Computed values

| Formula | Symmetry | Theory | Mean atomic volume [A^3/atom] |
|---|---|---|---|
| Au3La | P63/mmc, #194 | PET-OMat-S (machine-learned potential) | 23 |